1. Ba2ZnP2 (Ibam, No. 72): r²SCAN shear modulus 23 GPa, Young's modulus 58 GPa
2. MnTi7O16 (P-1, No. 2): r²SCAN shear modulus 99 GPa, Young's modulus 260 GPa
3. MgHg2ZnGa6As6Se4 (Pm, No. 6): r2SCAN+rVV10 shear modulus 31 GPa, Young's modulus 81 GPa
4. YRhO3 (Pnma, No. 62): r²SCAN shear modulus 78 GPa, Young's modulus 207 GPa
5. MgGaAsSe (Pmn21): GGA-PBEsol shear modulus 24 GPa, Young's modulus 63 GPa
6. Fe6Co4AuGa (P4/mmm, No. 123): r²SCAN shear modulus 77 GPa, Young's modulus 202 GPa
7. Ir5Sn7 (I4mm): r²SCAN shear modulus 68 GPa, Young's modulus 179 GPa
8. ScCl2 (P63/mmc): r2SCAN+D4 shear modulus 16 GPa, Young's modulus 40 GPa
9. LaCu3Al4O12 (Im-3, No. 204): r²SCAN shear modulus 146 GPa, Young's modulus 361 GPa
10. Zr3Ga2Ge3Te (Pmmn, No. 59): r²SCAN shear modulus 62 GPa, Young's modulus 151 GPa
11. AlTiNbO6 (I4, No. 79): GGA-PBEsol shear modulus 41 GPa, Young's modulus 109 GPa
12. ScPt5Pb2 (I4/mmm, No. 139): r²SCAN shear modulus 27 GPa, Young's modulus 71 GPa
13. Cu24Al7Te (Pm-3m, No. 221): r²SCAN shear modulus 52 GPa, Young's modulus 138 GPa
14. Mn4BAs2 (I4/mcm, No. 140): r²SCAN shear modulus 48 GPa, Young's modulus 106 GPa
15. Sr3Fe2TiO8 (P4/mmm, No. 123): r2SCAN+U shear modulus 77 GPa, Young's modulus 197 GPa
16. W4SbAs2Se8 (P-1, No. 2): r2SCAN+D4 shear modulus 20 GPa, Young's modulus 51 GPa
17. Mg3HgS4 (P-43m, No. 215): r²SCAN shear modulus 19 GPa, Young's modulus 52 GPa
18. GdSc15O24 (C2, No. 5): r²SCAN shear modulus 83 GPa, Young's modulus 215 GPa
19. HfTaSe4 (P2/m, No. 10): r2SCAN+D4 shear modulus 25 GPa, Young's modulus 61 GPa
20. W3Ge (P4/nmm): r²SCAN shear modulus 162 GPa, Young's modulus 402 GPa
21. Rb8Zn8Mo12O47(O2) (P1, No. 1): r²SCAN shear modulus 22 GPa, Young's modulus 54 GPa
22. ZrTaC2 (R-3m, No. 166): DFT-LDA shear modulus 216 GPa, Young's modulus 522 GPa
23. W2Te3Se (P-6m2): r2SCAN+rVV10 shear modulus 34 GPa, Young's modulus 81 GPa
24. Zr2TiVN4 (R-3m, No. 166): r²SCAN shear modulus 167 GPa, Young's modulus 409 GPa
25. YFeSi (P4/nmm, No. 129): r²SCAN shear modulus 59 GPa, Young's modulus 146 GPa
26. NaCa4B3N6 (Im-3m, No. 229): r2SCAN+rVV10 shear modulus 53 GPa, Young's modulus 133 GPa
27. Ag4Sn7Se16 (R-3m, No. 166): r2SCAN+rVV10 shear modulus 15 GPa, Young's modulus 39 GPa
28. Rb2Ba22Si8O39 (P2/m, No. 10): r²SCAN shear modulus 37 GPa, Young's modulus 96 GPa
29. Pb2SbF7 (Cmc2_1, No. 36): r²SCAN shear modulus 18 GPa, Young's modulus 45 GPa
30. LaSiC6 (P2/m, No. 10): r2SCAN+D4 shear modulus 74 GPa, Young's modulus 187 GPa
31. ErNb4Se8 (P-6m2, No. 187): r2SCAN+rVV10 shear modulus 35 GPa, Young's modulus 90 GPa
32. Mg8TiHg7 (P4mm, No. 99): r²SCAN shear modulus 18 GPa, Young's modulus 50 GPa